| compound | space group | functional | remark | ΔHf [eV per atom] | lab value |
|---|---|---|---|---|---|
| RbAgS | P6_3/mmc | PET-OMAD-S (machine-learned potential) | - | -0.6 | - |
| BaCa5HfO8 | Immm | HSE06 hybrid DFT | - | -3.0 | - |
| TiZrW2Si2 | I4mm | HSE06 hybrid DFT | - | -0.5 | - |
| MgZn2Te3 | Cmc2_1 | DFT (PBEsol) | - | -0.5 | - |
| LaIr2Zn2 | I4/mmm | vdW-DF | doubtful: it includes the strain energy of another functional's geometry | -0.4 | - |
| Mg3RuGa3Ge2 | P-62m | rVV10 | - | -0.1 | - |
| ZrWSSe3 | P3m1 | TM | doubtful: it includes the strain energy of another functional's geometry | -0.9 | - |
| Ta2Zr2GeSi | P4mm | optPBE-vdW | - | -0.2 | - |
| ZrAg5O3 | P31m | DFT-LDA | - | -0.9 | - |
| InGaO3 | Cmc2_1 | SCAN | doubtful: it includes the strain energy of another functional's geometry | -1.9 | - |
| Sn2Si3Ge5 | R3m | DFT-LDA | doubtful: it includes the strain energy of another functional's geometry | 0.1 | - |
| LiAlTe2 | I4/mcm | r2SCAN meta-GGA | - | -0.7 | - |
| SrMg3O4 | Pm-3m | OFR2 | - | -2.4 | - |
| VTaCSe2 | P3m1 | r²SCAN+D3(BJ) | - | -0.8 | - |
| AgGaSe2O8 | C2/m | r2SCAN meta-GGA | - | -0.9 | - |
| tetragonal BaMoO4 | - | WC | doubtful: it includes the strain energy of another functional's geometry | -2.6 | formation enthalpy = -370 kcal/mol (298 K) |